First-principles data

1. amorphous InGaZnO4, O atom (of those within 4 Å) whose 1s level changes most at an O vacancy holding two H (charge 0): r2SCAN ΔSCF (remark: not checked against measurements; a learned potential made the glass; some sites aren't minima in HSE06; some sites include a lasting rearrangement of the glass) core-level O 1s binding-energy shift (relative to its element's mean in the defect-free film, mean over 15 sites) -0.14 eV, core-level O 1s binding-energy shift (relative to its element's mean in the defect-free film, lowest of 15 sites) -0.77 eV, core-level O 1s binding-energy shift (relative to its element's mean in the defect-free film, highest of 15 sites) 1.21 eV, scatter (1σ) of the core-level O 1s binding-energy shift (over 15 sites) 0.56 eV